crystal & symmetry & system & functional & result \\
\hline
B2NP & P-4m2 & - & DFT-PBEsol & lowest optical phonon frequency at Γ (imaginary shown as negative) 402.6 cm⁻¹ \\
SbNO & Cc & - & DFT-r2SCAN & lowest optical phonon frequency at Γ (imaginary shown as negative) 132.8 cm⁻¹; ⟨ε∞⟩ 3.904; long-wavelength index of refraction (isotropic average) 1.976 \\
InGa4AlSb6 & P3m1 & -4.5% uniaxial deformation along [11-20] & MACE-MPA-0 (machine-learned potential) & lowest optical phonon frequency at Γ (imaginary shown as negative) 25.84 cm⁻¹ \\
HfSH2 & Pmn21 & - & DFT-HSE06 & lowest optical phonon frequency at Γ (imaginary shown as negative) 99.62 cm⁻¹ \\
W5Ru3 & Cmmm & - & DFT-PBEsol & lowest optical phonon frequency at Γ (imaginary shown as negative) 90.93 cm⁻¹ \\
Cd2Zn3S2Te3 & R3m & - & DFT-r2SCAN & lowest optical phonon frequency at Γ (imaginary shown as negative) 25.12 cm⁻¹ \\
LaFCl2 & P63/mmc & - & HSE06+D3 & lowest optical phonon frequency at Γ (imaginary shown as negative) 17.00 cm⁻¹ \\
Cu5In & C2/m & under biaxial strain of -1.5% in the (001) plane & DFT-r2SCAN & lowest optical phonon frequency at Γ (imaginary shown as negative) 69.35 cm⁻¹ \\
K3AuI2 & I4/mmm & - & HISS+SOC & lowest optical phonon frequency at Γ (imaginary shown as negative) 21.23 cm⁻¹ \\
Al4P2AsSb & P3m1 & - & DFT-r2SCAN & lowest optical phonon frequency at Γ (imaginary shown as negative) 53.93 cm⁻¹ \\
Ga2BAlN3As & Pm & - & DFT-PBEsol & lowest optical phonon frequency at Γ (imaginary shown as negative) 110.6 cm⁻¹ \\
Si2Ge3 & R3m & - & DFT-PBEsol & lowest optical phonon frequency at Γ (imaginary shown as negative) 51.17 cm⁻¹; direction-averaged lattice contribution to the thermal conductivity at 300 K 44.41 W/m·K; κL perpendicular to c at 300 K 51.33 W/m·K; Tr(κL)/3 at 300 K with zero isotopic mass variance 51.44 W/m·K \\
RhIr2Mg3 & P4/mmm & lattice fixed to that of RhNi2Mg3 & DFT-HSE06 & lowest optical phonon frequency at Γ (imaginary shown as negative) 97.64 cm⁻¹ \\
Au2AgSn2 & P-3m1 & - & DFT-PBEsol & lowest optical phonon frequency at Γ (imaginary shown as negative) 37.22 cm⁻¹ \\
ZrRu2Sn & Fm-3m & - & DFT-HSE06 & lowest optical phonon frequency at Γ (imaginary shown as negative) 190.1 cm⁻¹ \\
TiPtSi & F-43m & at 2 gigapascals & DFT-r2SCAN & lowest optical phonon frequency at Γ (imaginary shown as negative) 262.1 cm⁻¹; direction-averaged lattice contribution to the thermal conductivity at 300 K 31.40 W/m·K; Tr(κL)/3 at 300 K with zero isotopic mass variance 32.93 W/m·K \\